DFT results

compound, space group, method, result
ordered Ba0.5Ca0.5Mg2Sb2, Cmmm, HSE06, D_calc 4.304 g/cc; mean nearest-neighbour distance 3.030 Å; lattice constant a 6.348 Å; cell length b 14.62 Å; c 6.333 Å; mean distance d_avg of the 4 nearest atoms from the Sb site 2.869 Å
ordered Zn0.75Hg0.25Se0.5Te0.5, Amm2, HSE06, D_calc 6.112 g/cc; mean nearest-neighbour distance 2.563 Å; lattice constant a 4.278 Å; cell length b 8.527 Å; c 12.06 Å; mean distance d_avg of the 4 nearest atoms from the Zn site 2.586 Å
InGa2Y3N6, Amm2, r2SCAN, D_calc 5.600 g/cc; mean nearest-neighbour distance 2.160 Å; lattice constant a 4.753 Å; cell length b 3.802 Å; c 19.86 Å; mean radius of the first coordination shell around the yttrium site 2.234 Å
PtCu2, P-3m1, r2SCAN, D_calc 13.67 g/cc; mean nearest-neighbour distance 2.553 Å; lattice constant a 2.676 Å; c 6.311 Å; mean distance d_avg of the 12 nearest atoms from the Pt site 2.672 Å